Simulation summary

Within r2SCAN, an O atom (bonded to 2 In and 2 Zn at 2.06 to 2.31 Å) in amorphous InGaZnO4 (pristine, quenched model 8) (remark: such values missed their lab check; a learned potential made the glass) is found to have a quadrupole coupling C_Q of ¹⁷O of 3.76 MHz and a field-gradient asymmetry η of 0.60.